DFT results

When tetragonal Ni₂PdZn₄ in No. 139 is calculated with r²SCAN, the D_calc is 8.37 g/cm3.
When trigonal TaW₂Se₂S₄ in No. 156 is calculated with r2SCAN+rVV10, the D_calc is 7.71 g/cm3.
We ran r2SCAN+U on tetragonal ScCrTaO₆ in No. 102 and found that its D_calc is 6.26 g/cm3.
When orthorhombic Sc₂Pt₄Al₃ in No. 64 is calculated with r²SCAN (remark: elastically unstable), the D_calc is 10.6 g/cm3.
When tetragonal Ba(NH₂)₂ in No. 141 is calculated with r²SCAN, the D_calc is 2.78 g/cm3. As measured, Ba(NH2)2 (Cc) has a density of 3.38 g/cm³ (pycnometry).
When monoclinic BaCoTeO₅ in No. 15 is calculated with r2SCAN+U, the D_calc is 5.79 g/cm3.
We ran r2SCAN+rVV10 on trigonal Sb(SO₄)₂ in No. 164 and found that its D_calc is 3.60 g/cm3.
We ran r²SCAN on rhombohedral YAu₂Zn₂Ga₂ in No. 166 and found that its D_calc is 9.82 g/cm3.
We ran r²SCAN on monoclinic YBiO₃ in No. 12 and found that its D_calc is 7.09 g/cm3.
When monoclinic BaCa₄Ag in No. 11 is calculated with r²SCAN, the D_calc is 2.59 g/cm3.
We ran r²SCAN on monoclinic InGa₄Al in No. 12 (remark: elastically unstable) and found that its D_calc is 5.86 g/cm3.
When tetragonal SrIrPdIn₂ in No. 129 is calculated with r²SCAN (remark: elastically unstable), the D_calc is 8.92 g/cm3.
When SrLa3Mn4O12 in Im-3m is calculated with r2SCAN+U, the D_calc is 6.49 g/cm3.
When KNbWO6 in Ima2 is calculated with r²SCAN, the D_calc is 4.81 g/cm3.
We ran r²SCAN on Ca6In2N in Fm-3m (remark: elastically unstable) and found that its D_calc is 3.18 g/cm3.
We ran r²SCAN on hexagonal GaV₄N₂S in No. 187 and found that its D_calc is 5.82 g/cm3.
We ran r²SCAN on Ba17Ca12 in I-43m and found that its D_calc is 2.78 g/cm3.
When rhombohedral ZnWF₆ in No. 148 is calculated with r2SCAN+U (remark: elastically unstable), the D_calc is 5.71 g/cm3.
When rhombohedral Ag₂MnTeO₆ in No. 146 is calculated with r2SCAN+U, the D_calc is 6.44 g/cm3.
We ran r²SCAN on orthorhombic Bi₃AlO₆ in No. 36 and found that its D_calc is 8.32 g/cm3.
When Ba4LaTiNb3O15 in P3m1 is calculated with r²SCAN, the D_calc is 6.25 g/cm3.
When hexagonal SrAlSn in No. 187 is calculated with r²SCAN, the D_calc is 4.42 g/cm3.
We ran r2SCAN+rVV10 on monoclinic C₁₅H₁₀CdO₆ in No. 13 and found that its D_calc is 2.16 g/cm3.
When triclinic C₁₁H₁₆Cu₃N₆OS₃ in No. 2 is calculated with r2SCAN+rVV10, the D_calc is 2.02 g/cm3.